{"compound": "wurtzite AlN", "system": "hydrogen in an interstitial position paired with zirconium replacing aluminum, charge +1, spin 1/2, about Cs symmetry, nucleus: H with 2 Al at 2.01 Å, 4 N at 2.04 to 2.29 Å and 1 Zr at 2.09 Å, part of the defect and with the most spin", "method": "PBEsol on HSE06 geometries", "remark": "this charge is never the stable one", "¹H Fermi contact coupling [MHz]": 870, "¹H anisotropic hyperfine constant b (A∥ = a + 2b) [MHz]": 3.24, "integrated spin magnetization in the atom's Voronoi volume [electrons]": 0.443}
{"compound": "zinc-blende BP", "space_group": "F-43m", "system": "Pt on B's site", "method": "DD-RSH-CAM", "lower end of the stable charge-state range [e]": -1}
{"compound": "Zr in place of one Al atom 4.0 Å below the Al-terminated Al3Ti(110) surface", "method": "rev-vdW-DF2", "z(Zr) − z(top atoms of clean surface) [Å]": -3.91, "Zr displacement from the ideal lattice site [Å]": 0.05, "minimum Zr–Ti interatomic distance [Å]": 2.80, "minimum Zr–Al interatomic distance [Å]": 2.89, "net charge on zirconium (Bader partitioning) [e]": 0.43, "maximum atomic displacement d_max in the host [Å]": 0.24}
{"compound": "cubic CdTe", "space_group": "F-43m, #216", "system": "(100) equi-biaxial tensile straining with free Poisson relaxation perpendicular to the plane", "method": "HSE06 on r2SCAN geometries", "remark": "not checked against measurements; a rough estimate, from a coarse k-mesh; in r2SCAN an instability sets in before the peak", "ideal biaxial strength estimated at the r2SCAN peak strain [GPa]": 9.25}
{"compound": "sublimation 1/3 Cu3(C5BrF6N2)3(s) → CuBrC5F6N2(g) (C5BrF6N2 has SMILES FC(F)(F)c1n[n-]c(C(F)(F)F)c1Br)", "system": "molecular solid with P21/c symmetry, 8-formula-unit primitive cell, idealized ordered version of a disordered crystal", "method": "rev-vdW-DF2", "remark": "this method missed its lab check on differences between like compounds; this functional's sublimation energies depend on the pseudopotentials", "electronic sublimation energy (no vibrational corrections) [kJ mol⁻¹]": 300.8, "ΔH_subl at 298 K (est., static energy less 2RT) [kJ mol⁻¹]": 295.8}
{"compound": "beta-Si3N4", "system": "aluminum replacing silicon paired with aluminum replacing silicon, most stable configuration of each charge state", "method": "DFT (r2SCAN)", "remark": "not checked against measurements", "lowest eigenvalue of the elastic dipole tensor in charge state 0 (positive for lattice expansion) [eV]": 0.3, "second-largest principal component of the elastic dipole tensor for charge state 0 (positive if the defect expands the lattice) [eV]": 14.3, "largest principal value of the elastic dipole tensor in charge state 0 (positive for lattice expansion) [eV]": 18.0}
{"compound": "ordered Hf0.5Zr0.5O2", "space_group": "Pc, #7", "system": "tungsten replacing hafnium paired with scandium replacing hafnium, polar orthorhombic phase, Hf and Zr in alternate (001) planes, charge 0, spin 1/2, about C1 symmetry, nucleus: W with 7 O at 1.94 to 2.23 Å, part of the defect and with the most spin", "method": "PBEsol on HSE06 geometries", "remark": "transition-metal guests' couplings missed their lab check; much of the isotropic part may be the PAW potential's error; the PAW potential made test molecules' isotropic parts too large; the orbital term is left out, and may be large; the isotropic part lacks core polarization", "¹⁸³W isotropic hyperfine coupling constant [MHz]": -112}
{"compound": "triclinic ordered GeSe0.25S0.75", "space_group": "P-1, #2", "system": "tantalum in an interstitial position, atomically ordered alloy", "method": "r2SCAN+rVV10", "remark": "the spin is unsure; a lower state may be missing; this charge state isn't settled", "m_loc(Ta), q = +4, PAW-sphere projection [μB]": 0.51, "m_loc(Ta), q = +3, PAW-sphere projection [μB]": 0.92, "m_loc(Ta), q = -1, PAW-sphere projection [μB]": 0.89, "m_loc(Ta), q = -2, PAW-sphere projection [μB]": 0.55}